Formula	Space group	Case	Method	Remark	Highest Γ-point phonon frequency [cm-1]
BaTeF6	C2/m	on the lattice of SrTeF6	DFT-PBEsol	without LO-TO splitting	544